Calculated properties

1. Ti₃TaCo₄ (space group R3̄m): r2SCAN bulk modulus 177 GPa
2. RbAs (space group P2₁2₁2₁): r2SCAN+rVV10 hole mass (along a) 0.41 m_e, hole mass (along b) 3.7 m_e, hole mass (along c) 22 m_e
3. Ca₂MgRh₃ (space group P6₃/mmc): r2SCAN mean interband ε2 from 800 to 2500 nm 34
4. Ba₂PtAg (space group P2₁/m): r2SCAN formation energy -0.58 eV/atom